Calculated properties

## TaSnSe$_4$ [C2/m], free-standing 2D crystal, 3 layers
HSE06+D3(BJ) results
density of states within about 0.2 eV of the Fermi energy: 0.350 states/eV per atom

## Ca$_2$CoNiN$_2$ [P4$_2$/mnm], phosphorus dopant on a nitrogen site, 1 in 8
r²SCAN+rVV10 results
remark: doubtful: it includes the strain energy of another functional's geometry
ΔE$_{sub}$: 1.98 eV

## Mg$_3$AgZn$_8$ [P3m1]
r2SCAN results
a-axis lattice constant: 5.087 Å
c: 8.407 Å

## TeAsI [P2$_1$/m], free-standing 2D crystal, 3 layers
rVV10 results
ionisation energy: 5.58 eV

## Mg$_2$CdS$_2$Se(0 1 0) surface [Cmc2$_1$], 10.7 Å film
HSE06 results
computed band gap: 3.37 eV

## HfNiAl5 [P4/mmm], neutral Ni interstitial, 28-atom cell
PBEsol results
density of states within about 0.4 eV of the Fermi energy: 0.389 states/eV per atom

## Pb$_4$SnS$_5$ [C2/m]
r²SCAN+rVV10+SOC results
remark: doubtful: it includes the strain energy of another functional's geometry
ΔH$_f$: -0.58 eV/atom

## CaHgBr$_2$(11-20) surface [R-3m], 10.4 Å film
MVS results
electron affinity χ: 2.28 eV